- amorphous SiO2 surface bearing 4.1 OH groups per nm², reaction O-H* + Ru(tmm)(CO)3 → O-Ru(CO)3(tmm·H)* (Ru(tmm)(CO)3 = tricarbonyl(trimethylenemethane)ruthenium) at a full inhibitor layer of pivalic acid (bound by tBuCOOH + OH* → C5H9O2* + H2O; 2.8 per nm²), in-plane cell area 1.45 nm²: r²SCAN+rVV10 (remark: one patch of a glass that a learned potential made; the slab has a lower form) r‡(H–C) for the reacting atoms 1.19 Å, r‡(Ru–O) for the reacting atoms 3.20 Å, r‡(O–H) for the reacting atoms 1.62 Å, r‡(Ru–C) for the reacting atoms 2.63 Å